First-principles data

Task: estimate the DFT-PBEsol result for a 2D form of In₃GaTe₃Se.
Answer: E_mix (reference: In₃GaSe₄ and In₃GaTe₄ sheets of the same type) 20.42 meV/atom